{"compound": "CH3CH* decomposition to CH3C* + H* on the Si termination of C49-TiSi2(021) in the a < c < b cell setting", "method": "optB88-vdW//rev-vdW-DF2", "remark": "not checked against measurements", "reaction energy for separately adsorbed reactants and products [eV]": -0.23}
{"compound": "elementary step CH2CH2OH* + * → CH2CHOH* + H* on Cu(111)", "method": "optB88-vdW//rev-vdW-DF2", "remark": "not checked against measurements", "reaction energy for separately adsorbed reactants and products [eV]": 0.13}
{"compound": "the reaction HF* → F* + H* on Si-terminated MnP-type RhSi(011) (axes b < a < c)", "method": "rev-vdW-DF2", "remark": "not checked against measurements", "reaction energy for separately adsorbed reactants and products [eV]": -1.58}
{"compound": "a-HfO2 slab with 6.7 surface OH per nm²", "system": "reaction [C2H5O]* + HfI4 → I* + [C2H5O]HfI3 at a full inhibitor layer of ethanol (bound by EtOH + OH* → C2H5O* + H2O; 5.9 per nm²), less one molecule per cell,, in-plane cell area 1.19 nm²", "method": "rev-vdW-DF2//r2SCAN+rVV10", "remark": "not checked against measurements; in the adsorbed product the ligand only bridges to the surface; one patch of a glass that a learned potential made", "final-state energy with products adsorbed, relative to reactants at infinite separation [eV]": -1.16}
{"compound": "bare (110) face of tungsten", "system": "reaction Ru(EtCp)2 → C14H17Ru* + H* (by C-H scission; Ru(EtCp)2 = bis(ethylcyclopentadienyl)ruthenium) at a full inhibitor layer of bis(dimethylamino)dimethylsilane (bound by SiMe2(NMe2)2 → SiC4H12N* + C2H6N*; 1.3 per nm²), in-plane cell area 1.48 nm²", "method": "rev-vdW-DF2//r2SCAN+rVV10", "remark": "not checked against measurements; the inhibitors move aside, over an unknown barrier", "final-state energy with products adsorbed, relative to reactants at infinite separation [eV]": -0.03}
{"compound": "CH3CH2C* → CH3CHC* + H* on N/Ti-terminated TiN(100)", "method": "r2SCAN+rVV10//rev-vdW-DF2", "remark": "not checked against measurements", "reaction energy for separately adsorbed reactants and products [eV]": 0.51}
{"compound": "amorphous SiO2 with 4.1 OH per nm²", "system": "reaction O-H* + Ta(NMe2)5 → O-Ta(NMe2)4* + HNMe2 (Ta(NMe2)5 = pentakis(dimethylamido)tantalum), 1.45 nm² cell", "method": "ωB97M-V//r2SCAN+rVV10", "remark": "not checked against measurements; one patch of a glass that a learned potential made; the slab has a lower form", "final-state energy with products adsorbed, relative to reactants at infinite separation [eV]": -2.03, "energy of the separated products relative to the separated reactants [eV]": -1.64, "ΔE_des (gaseous product) [eV]": 0.39}
{"compound": "bare (110) face of molybdenum", "system": "reaction [O]* + Ru(tmm)(CO)3 → [O]Ru(tmm)(CO)2* + CO (Ru(tmm)(CO)3 = tricarbonyl(trimethylenemethane)ruthenium) at a full inhibitor layer of acetic acid (bound by AcOH → C2H3O* + O* + ½ H2; 3.9 per nm²), in-plane cell area 1.54 nm²", "method": "r2SCAN+rVV10", "remark": "not checked against measurements; the separated products may be too high", "energy of the separated products relative to the separated reactants [eV]": 0.91}
{"compound": "the reaction Si3H8* → SiH3SiH2SiH2* + H* on Ni-terminated δ-Ni2Si(100) (axes b < a < c)", "method": "RPBE//rev-vdW-DF2", "remark": "not checked against measurements; an adsorbate has partly split", "reaction energy for separately adsorbed reactants and products [eV]": -0.65}
{"compound": "the reaction WCl6* + SiCl3* → WCl5* + SiCl4* on Si-terminated tetragonal WSi2(112)", "method": "optB88-vdW//rev-vdW-DF2", "remark": "this method puts whole depositions too far uphill", "reaction energy for separately adsorbed reactants and products [eV]": 0.06}
{"compound": "the reaction CH2NH2* → CHNH2* + H* on Co(0001)", "method": "RPBE//rev-vdW-DF2", "remark": "not checked against measurements", "reaction energy for separately adsorbed reactants and products [eV]": 0.09}
{"compound": "reaction AlH2(CH3CH(CH3)O)* → AlH2* + CH3CH(CH3)O* on Al-terminated γ-TiAl(110)", "method": "optB88-vdW//rev-vdW-DF2", "remark": "this method puts whole depositions too far uphill", "reaction energy for separately adsorbed reactants and products [eV]": 0.34}
{"compound": "elementary step CH3C(O)2CHC(CH3)O* + * → CH3C(O)2CHC(CH2)O* + H* on Ru(10-11)", "method": "r2SCAN+rVV10//rev-vdW-DF2", "remark": "not checked against measurements", "reaction energy for separately adsorbed reactants and products [eV]": -0.60}
{"compound": "amorphous SiCN:H with a hydrogen content of 21 at.% (simulation cell Si46N32C26H28)", "system": "reaction Si-C + NH3 → Si-NH2 + H-C of one molecule with one Si-C bond, min. found across such bonds", "method": "r2SCAN on r2SCAN+rVV10 geometries", "remark": "the same calculation in r2SCAN+rVV10 missed its lab check on reaction energies; the glass is a bond-switching model; this glass's gap and easiest reactions may be those of defects", "energy change on reaction, starting from the free gas and the gas-free glass (negative when favoured) [eV]": -0.80}
{"compound": "SiCl2N(CH3)2* → SiClN(CH3)2* + Cl* on the Si-terminated (10-11) surface of hexagonal MoSi2", "method": "r2SCAN+rVV10//rev-vdW-DF2", "remark": "not checked against measurements", "reaction energy for separately adsorbed reactants and products [eV]": -0.71}
{"compound": "the reaction SiH2CH2CHCH2* → CH2CHCH2* + SiH2* on Ni/Si-terminated NiSi(111)", "method": "r2SCAN+rVV10//rev-vdW-DF2", "remark": "not checked against measurements", "reaction energy for separately adsorbed reactants and products [eV]": -0.61}